Relaxed structures from a DFT study of these cases, among others:
- the reaction OH(surface) + HCl(g) → Cl(surface) + H2O(g) on hydroxylated monoclinic HfO2(-111), with 2.3 terminal OH and 2.3 bridging OH per nm², after replacing 0.8 OH per nm² by Cl
- the reaction OH(surface) + 1/2 Cl2(g) → Cl(surface) + 1/2 O2(g) + 1/2 H2(g) on hydroxylated monoclinic HfO2(-111), with 2.3 terminal OH and 2.3 bridging OH per nm², after replacing 0.8 OH per nm² by Cl
- the reaction OH(surface) + HCl(g) → Cl(surface) + H2O(g) on hydroxylated monoclinic HfO2(-111), with 2.3 terminal OH and 2.3 bridging OH per nm², after replacing 1.5 OH per nm² by Cl
- the reaction OH(surface) + 1/2 Cl2(g) → Cl(surface) + 1/2 O2(g) + 1/2 H2(g) on hydroxylated monoclinic HfO2(-111), with 2.3 terminal OH and 2.3 bridging OH per nm², after replacing 1.5 OH per nm² by Cl
- the reaction OH(surface) + HCl(g) → Cl(surface) + H2O(g) on hydroxylated monoclinic HfO2(-111), with 2.3 terminal OH and 2.3 bridging OH per nm², after replacing 3.1 OH per nm² by Cl
- the reaction OH(surface) + 1/2 Cl2(g) → Cl(surface) + 1/2 O2(g) + 1/2 H2(g) on hydroxylated monoclinic HfO2(-111), with 2.3 terminal OH and 2.3 bridging OH per nm², after replacing 3.1 OH per nm² by Cl
- the reaction OH(surface) + HCl(g) → Cl(surface) + H2O(g) on hydroxylated monoclinic HfO2(-111), with 2.3 terminal OH and 2.3 bridging OH per nm², after replacing 4.6 OH per nm² by Cl
- the reaction OH(surface) + 1/2 Cl2(g) → Cl(surface) + 1/2 O2(g) + 1/2 H2(g) on hydroxylated monoclinic HfO2(-111), with 2.3 terminal OH and 2.3 bridging OH per nm², after replacing 4.6 OH per nm² by Cl

They can include metastable forms and reference structures, such as a clean host or a free molecule. Learned potentials proposed many of the starting structures, and made any amorphous part.

The surface at one coverage (ClH11Hf36O77), relaxed in r2SCAN+rVV10 with the first 45 atoms held:
125
Lattice="11.8704 0 0 -4.9449 11.0328 0 0 0 31" pbc="T T F"
H 5.751 0.775 2.004
H 0.148 4.439 2
H 6.411 8.122 2.001
O 6.536 0.742 2.556
O 0.933 4.409 2.553
O 7.196 8.091 2.554
H 7.313 2.317 2.789
H 1.708 5.995 2.787
H -3.897 9.674 2.787
O 7.827 3.063 3.194
O 2.221 6.74 3.193
O -3.384 10.418 3.194
O 10.59 0.437 3.717
O 4.985 4.115 3.717
O -0.62 7.793 3.717
O 4.18 0.523 3.891
O -1.425 4.201 3.891
O 4.84 7.878 3.891
O 1.743 1.992 4.309
Hf 9.5 2.307 4.263
O 8.008 5.67 4.308
Hf 3.895 5.984 4.263
O 2.403 9.348 4.307
Hf -1.71 9.662 4.263
Hf 6.26 0.164 4.485
O 8.253 0.694 4.528
Hf 3.756 2.563 4.468
Hf 0.655 3.841 4.484
O 2.648 4.372 4.528
Hf -1.849 6.241 4.467
Hf 6.92 7.519 4.484
O -2.957 8.05 4.527
Hf 4.416 9.918 4.467
Hf 0.508 0.409 4.787
Hf 6.774 4.087 4.787
Hf 1.168 7.764 4.787
O 5.817 2.115 5.188
O 0.213 5.793 5.187
O 6.478 9.47 5.187
O -0.555 2.245 5.378
O 5.71 5.923 5.378
O 0.105 9.6 5.378
O 8.502 3.201 5.729
O 2.897 6.879 5.728
O -2.708 10.556 5.728
O 3.712 2.802 6.424
O -1.89 6.477 6.436
O 4.379 10.158 6.432
O 6.628 0.167 6.793
O 1.021 3.855 6.794
O 7.295 7.527 6.81
O 0.194 0.298 6.95
O 6.467 3.982 6.959
O 0.86 7.659 6.954
Hf 5.5 1.976 7.272
Hf -0.102 5.663 7.28
Hf 6.164 9.334 7.288
O 4.212 0.405 7.489
O -1.394 4.091 7.508
O 4.875 7.768 7.489
Hf -0.281 2.303 7.558
Hf 5.988 5.985 7.605
Hf 0.374 9.659 7.589
Hf 2.917 7.202 7.741
O -1.578 9.024 7.74
Hf -2.692 10.866 7.739
O 9.641 1.679 7.751
Hf 8.514 3.521 7.753
O 4.036 5.354 7.752
Hf 8.363 0.115 7.985
Hf 2.755 3.796 7.985
Hf -2.85 7.464 8.012
O 1.742 1.815 8.312
O 8.022 5.491 8.348
O 2.409 9.181 8.328
O 7.239 1.959 8.533
O 1.641 5.655 8.553
O -3.97 9.324 8.564
O 4.471 2.826 8.834
O -1.087 6.535 8.865
O 5.164 10.221 8.868
O -0.225 2.765 9.591
O 6.036 6.464 9.619
O 0.408 10.086 9.617
O 3.32 7.289 9.833
O -2.303 10.948 9.83
O 8.899 3.568 9.885
O 8.019 0.033 10.084
O 2.409 3.685 10.078
O -3.199 7.356 10.104
Hf 1.517 1.727 10.439
O 6.487 3.8 10.531
Hf 7.753 5.41 10.487
Hf 2.145 9.103 10.454
O 0.246 0.149 10.695
Hf 7.636 2.013 10.712
Hf 2.117 5.714 10.734
O 0.935 7.486 10.719
Hf -3.537 9.374 10.749
Hf 4.535 3.19 10.758
Hf -1.043 6.867 10.797
Hf 5.195 10.589 10.802
Hf -1.26 3.485 11.134
O 5.727 1.419 11.189
O 4.142 5.131 11.189
Hf 4.928 7.18 11.203
O -1.47 8.807 11.194
O 6.402 8.812 11.225
Hf -0.705 10.821 11.206
O 9.697 1.53 11.296
O 0.208 5.102 11.253
O 3.266 1.719 11.54
O -2.277 5.353 11.493
O 3.928 9.113 11.537
O 0.401 2.507 12.152
O 6.63 6.202 12.151
O 1.033 9.886 12.168
O 3.018 6.754 12.441
O -2.64 10.416 12.432
H 0.912 3.098 12.714
H 1.536 10.47 12.745
H 1.856 0.128 12.847
H 6.568 5.553 12.862
H 2.571 7.501 12.853
Cl 8.003 3.105 13.015

The surface at one coverage (Cl2H10Hf36O76), relaxed in r2SCAN+rVV10 with the first 45 atoms held:
124
Lattice="11.8704 0 0 -4.9449 11.0328 0 0 0 31" pbc="T T F"
H 5.751 0.775 2.004
H 0.148 4.439 2
H 6.411 8.122 2.001
O 6.536 0.742 2.556
O 0.933 4.409 2.553
O 7.196 8.091 2.554
H 7.313 2.317 2.789
H 1.708 5.995 2.787
H -3.897 9.674 2.787
O 7.827 3.063 3.194
O 2.221 6.74 3.193
O -3.384 10.418 3.194
O 10.59 0.437 3.717
O 4.985 4.115 3.717
O -0.62 7.793 3.717
O 4.18 0.523 3.891
O -1.425 4.201 3.891
O 4.84 7.878 3.891
O 1.743 1.992 4.309
Hf 9.5 2.307 4.263
O 8.008 5.67 4.308
Hf 3.895 5.984 4.263
O 2.403 9.348 4.307
Hf -1.71 9.662 4.263
Hf 6.26 0.164 4.485
O 8.253 0.694 4.528
Hf 3.756 2.563 4.468
Hf 0.655 3.841 4.484
O 2.648 4.372 4.528
Hf -1.849 6.241 4.467
Hf 6.92 7.519 4.484
O -2.957 8.05 4.527
Hf 4.416 9.918 4.467
Hf 0.508 0.409 4.787
Hf 6.774 4.087 4.787
Hf 1.168 7.764 4.787
O 5.817 2.115 5.188
O 0.213 5.793 5.187
O 6.478 9.47 5.187
O -0.555 2.245 5.378
O 5.71 5.923 5.378
O 0.105 9.6 5.378
O 8.502 3.201 5.729
O 2.897 6.879 5.728
O -2.708 10.556 5.728
O 3.716 2.805 6.424
O -1.893 6.479 6.427
O 4.378 10.157 6.434
O 6.632 0.165 6.799
O 1.018 3.848 6.786
O 7.29 7.529 6.8
O 0.197 0.301 6.949
O 6.464 3.98 6.953
O 0.865 7.662 6.957
Hf 5.499 1.975 7.28
Hf -0.106 5.659 7.272
Hf 6.163 9.34 7.288
O 4.213 0.407 7.483
O -1.396 4.086 7.502
O 4.872 7.771 7.5
Hf -0.282 2.302 7.561
Hf 5.993 5.982 7.576
Hf 0.382 9.661 7.604
O 9.638 1.677 7.749
Hf -2.688 10.872 7.739
Hf 8.514 3.516 7.75
O 4.043 5.359 7.762
Hf 2.914 7.205 7.751
O -1.57 9.028 7.752
Hf 8.362 0.11 7.997
Hf 2.757 3.795 7.973
Hf -2.852 7.468 8
O 1.745 1.822 8.314
O 8.018 5.489 8.336
O 2.421 9.176 8.348
O 7.237 1.959 8.539
O 1.641 5.643 8.529
O -3.965 9.331 8.558
O 4.47 2.84 8.842
O -1.119 6.514 8.838
O 5.178 10.233 8.869
O -0.229 2.757 9.593
O 6.061 6.492 9.593
O 0.433 10.137 9.618
O -2.291 10.965 9.83
O 8.891 3.566 9.881
O 3.311 7.264 9.882
O 8.023 0.03 10.094
O 2.417 3.709 10.07
O -3.192 7.359 10.093
Hf 1.514 1.738 10.444
O 6.474 3.825 10.529
Hf 7.779 5.401 10.48
O 0.899 7.483 10.542
Hf 2.148 9.096 10.49
O 0.263 0.155 10.71
Hf 7.623 2.009 10.719
Hf 2.065 5.701 10.702
Hf -3.505 9.388 10.745
Hf 4.522 3.236 10.77
Hf -1.057 6.875 10.764
Hf 5.206 10.595 10.805
Hf -1.274 3.484 11.138
Hf 5.015 7.2 11.135
O 5.708 1.452 11.165
O 0.172 5.102 11.193
O -1.463 8.814 11.186
O 6.446 8.813 11.211
Hf -0.687 10.853 11.202
O 9.697 1.527 11.291
O 4.099 5.202 11.279
O 3.263 1.756 11.538
O -2.281 5.359 11.488
O 3.984 9.079 11.488
O 0.401 2.531 12.15
O 6.653 6.209 12.133
O 1.028 9.902 12.144
O -2.602 10.435 12.432
H 0.907 3.103 12.736
H 6.575 5.563 12.845
H 1.897 0.142 12.858
H 1.007 9.3 12.897
Cl 8.046 3.159 12.98
Cl 2.5 6.834 12.988

The surface at one coverage (Cl4H8Hf36O74), relaxed in r2SCAN+rVV10 with the first 45 atoms held:
122
Lattice="11.8704 0 0 -4.9449 11.0328 0 0 0 31" pbc="T T F"
H 5.751 0.775 2.004
H 0.148 4.439 2
H 6.411 8.122 2.001
O 6.536 0.742 2.556
O 0.933 4.409 2.553
O 7.196 8.091 2.554
H 7.313 2.317 2.789
H 1.708 5.995 2.787
H -3.897 9.674 2.787
O 7.827 3.063 3.194
O 2.221 6.74 3.193
O -3.384 10.418 3.194
O 10.59 0.437 3.717
O 4.985 4.115 3.717
O -0.62 7.793 3.717
O 4.18 0.523 3.891
O -1.425 4.201 3.891
O 4.84 7.878 3.891
O 1.743 1.992 4.309
Hf 9.5 2.307 4.263
O 8.008 5.67 4.308
Hf 3.895 5.984 4.263
O 2.403 9.348 4.307
Hf -1.71 9.662 4.263
Hf 6.26 0.164 4.485
O 8.253 0.694 4.528
Hf 3.756 2.563 4.468
Hf 0.655 3.841 4.484
O 2.648 4.372 4.528
Hf -1.849 6.241 4.467
Hf 6.92 7.519 4.484
O -2.957 8.05 4.527
Hf 4.416 9.918 4.467
Hf 0.508 0.409 4.787
Hf 6.774 4.087 4.787
Hf 1.168 7.764 4.787
O 5.817 2.115 5.188
O 0.213 5.793 5.187
O 6.478 9.47 5.187
O -0.555 2.245 5.378
O 5.71 5.923 5.378
O 0.105 9.6 5.378
O 8.502 3.201 5.729
O 2.897 6.879 5.728
O -2.708 10.556 5.728
O 3.717 2.804 6.429
O -1.892 6.477 6.426
O 4.37 10.144 6.423
O 6.625 0.172 6.789
O 1.023 3.844 6.795
O 7.284 7.515 6.798
O 0.858 7.657 6.949
O 0.201 0.304 6.953
O 6.468 3.986 6.954
Hf 5.498 1.984 7.282
Hf -0.107 5.656 7.279
Hf 6.162 9.334 7.275
O 4.211 0.413 7.497
O -1.394 4.086 7.494
O 4.877 7.761 7.522
Hf -0.273 2.303 7.587
Hf 5.987 5.979 7.6
Hf 0.385 9.659 7.575
O 9.643 1.677 7.749
Hf 8.522 3.515 7.741
Hf 2.91 7.2 7.745
Hf -2.692 10.878 7.749
O 4.037 5.358 7.76
O -1.564 9.033 7.757
Hf 8.357 0.113 7.98
Hf 2.757 3.788 7.991
Hf -2.845 7.47 7.984
O 1.76 1.816 8.335
O 8.022 5.489 8.341
O 2.407 9.173 8.326
O 7.244 1.971 8.538
O 1.639 5.643 8.533
O -3.964 9.318 8.528
O -1.12 6.529 8.841
O 5.142 10.21 8.824
O 4.504 2.869 8.854
O -0.206 2.803 9.6
O 0.444 10.16 9.595
O 6.055 6.433 9.654
O 8.908 3.586 9.869
O 3.289 7.275 9.87
O -2.301 10.935 9.877
O 8.011 0.018 10.067
O 2.412 3.697 10.078
O -3.188 7.377 10.077
O 0.232 0.138 10.528
Hf 1.508 1.729 10.484
Hf 7.805 5.385 10.459
O 0.879 7.502 10.533
Hf 2.155 9.093 10.477
O 6.514 3.825 10.621
Hf 7.669 2.007 10.714
Hf 2.041 5.689 10.701
Hf -3.557 9.369 10.707
Hf 5.2 10.587 10.749
Hf 4.542 3.246 10.788
Hf -1.071 6.921 10.773
Hf 4.941 7.221 11.149
O 6.398 8.798 11.118
Hf -0.611 10.874 11.142
O 5.764 1.448 11.169
O 9.73 1.5 11.184
Hf -1.274 3.509 11.161
O 0.15 5.129 11.176
O 4.082 5.204 11.238
O -1.51 8.876 11.27
O 3.323 1.726 11.483
O -2.28 5.398 11.473
O 3.964 9.092 11.482
O 0.387 2.539 12.13
O 1.042 9.902 12.128
Cl 6.71 6.237 12.687
H 0.37 1.967 12.906
Cl 2.561 6.886 12.933
H 1.013 9.313 12.891
Cl 8.357 3.099 12.954
Cl -3.08 10.544 12.952

The surface at one coverage (Cl6H6Hf36O72), relaxed in r2SCAN+rVV10 with the first 45 atoms held:
120
Lattice="11.8704 0 0 -4.9449 11.0328 0 0 0 31" pbc="T T F"
H 5.751 0.775 2.004
H 0.148 4.439 2
H 6.411 8.122 2.001
O 6.536 0.742 2.556
O 0.933 4.409 2.553
O 7.196 8.091 2.554
H 7.313 2.317 2.789
H 1.708 5.995 2.787
H -3.897 9.674 2.787
O 7.827 3.063 3.194
O 2.221 6.74 3.193
O -3.384 10.418 3.194
O 10.59 0.437 3.717
O 4.985 4.115 3.717
O -0.62 7.793 3.717
O 4.18 0.523 3.891
O -1.425 4.201 3.891
O 4.84 7.878 3.891
O 1.743 1.992 4.309
Hf 9.5 2.307 4.263
O 8.008 5.67 4.308
Hf 3.895 5.984 4.263
O 2.403 9.348 4.307
Hf -1.71 9.662 4.263
Hf 6.26 0.164 4.485
O 8.253 0.694 4.528
Hf 3.756 2.563 4.468
Hf 0.655 3.841 4.484
O 2.648 4.372 4.528
Hf -1.849 6.241 4.467
Hf 6.92 7.519 4.484
O -2.957 8.05 4.527
Hf 4.416 9.918 4.467
Hf 0.508 0.409 4.787
Hf 6.774 4.087 4.787
Hf 1.168 7.764 4.787
O 5.817 2.115 5.188
O 0.213 5.793 5.187
O 6.478 9.47 5.187
O -0.555 2.245 5.378
O 5.71 5.923 5.378
O 0.105 9.6 5.378
O 8.502 3.201 5.729
O 2.897 6.879 5.728
O -2.708 10.556 5.728
O 3.709 2.787 6.427
O -1.896 6.464 6.426
O 4.369 10.141 6.427
O 6.623 0.164 6.799
O 1.018 3.841 6.799
O 7.284 7.519 6.799
O 0.199 0.305 6.952
O 6.464 3.983 6.952
O 0.859 7.66 6.952
Hf 5.5 1.98 7.278
Hf -0.105 5.657 7.277
Hf 6.16 9.335 7.278
O 4.217 0.407 7.524
O -1.388 4.085 7.524
O 4.878 7.762 7.525
Hf -0.278 2.303 7.603
Hf 5.987 5.981 7.603
Hf 0.382 9.658 7.603
O 9.641 1.677 7.744
Hf 8.518 3.516 7.739
O 4.036 5.355 7.743
Hf 2.913 7.194 7.739
O -1.569 9.033 7.744
Hf -2.692 10.871 7.739
Hf 8.363 0.113 7.984
Hf 2.758 3.79 7.985
Hf -2.847 7.468 7.984
O 1.753 1.81 8.33
O 8.018 5.488 8.33
O 2.413 9.165 8.33
O 7.246 1.968 8.53
O 1.641 5.646 8.53
O -3.964 9.323 8.53
O 4.497 2.867 8.835
O -1.108 6.544 8.835
O 5.157 10.222 8.835
O -0.215 2.751 9.651
O 6.05 6.429 9.651
O 0.445 10.107 9.651
O 8.894 3.593 9.862
O 3.289 7.27 9.862
O -2.316 10.948 9.862
O 8.001 0.003 10.064
O 2.395 3.681 10.064
O -3.209 7.359 10.064
Hf 1.518 1.709 10.454
Hf 7.784 5.387 10.454
Hf 2.179 9.064 10.454
O 0.242 0.133 10.597
O 6.507 3.811 10.597
O 0.902 7.488 10.597
Hf 7.653 1.996 10.707
Hf 2.048 5.673 10.707
Hf -3.557 9.351 10.706
Hf 4.543 3.234 10.766
Hf -1.062 6.912 10.766
Hf 5.203 10.589 10.766
O 5.742 1.43 11.133
O 0.137 5.108 11.133
O 6.402 8.785 11.132
O 9.708 1.501 11.158
Hf -1.332 3.535 11.169
O 4.103 5.179 11.159
Hf 4.933 7.213 11.169
O -1.502 8.856 11.158
Hf -0.672 10.89 11.169
O 3.309 1.73 11.473
O -2.296 5.407 11.473
O 3.969 9.085 11.473
Cl 0.433 2.532 12.685
Cl 6.698 6.21 12.685
Cl 1.093 9.887 12.685
Cl 8.335 3.105 12.924
Cl 2.729 6.783 12.924
Cl -2.875 10.46 12.924
